Computed values

transition state for the gas-phase protolysis reaction Al(CH3O)2(CH3) + CH3OH → Al(CH3O)3 + CH4, singlet-state reaction | ωB97X-D3(BJ) | magnitude of the imaginary wavenumber: 1291 1/cm | Al–H distance for the extra bond between the two reactants: 1.80 angstrom | Al-H MBO (additional reactant–reactant bond): 0.14 | sum of Hirshfeld atomic charges Σq over the fragment from reactant 1: -0.04 e
transition state of the gas-phase addition MoO2(acac)2 + BCl3 → MoO(BCl2O)(acac)2Cl, singlet path, step 1 of 2; acac: acetylacetonate | ωB97X-D3(BJ) | magnitude of the imaginary wavenumber: 88 1/cm | sum of Hirshfeld atomic charges Σq over the fragment from reactant 1: 0.36 e